r2SCAN gives CsLaTeSe in R3m a lowest zone-center optical phonon frequency (negative if imaginary) of 49.63 1/cm, a mean electronic dielectric constant ε_∞ of 5.159, a directionally averaged long-wavelength refractive index of 2.271 and a Δn (n_e − n_o) of -0.230. PBEsol gives ScY3Ga2N6 in P3m1 a formation energy of -1.16 eV per atom. r2SCAN gives Zn₄VPN₆ in Cm, monoclinic (remark: without LO-TO splitting) an ω_max(Γ) of 922 1/cm. vdW-DF3-opt1 predicts that TaNb₂Ru₆Pt₃ in C2/m, monoclinic has a DOS near E_F (about ±0.4 eV) of 0.734 states/eV per atom.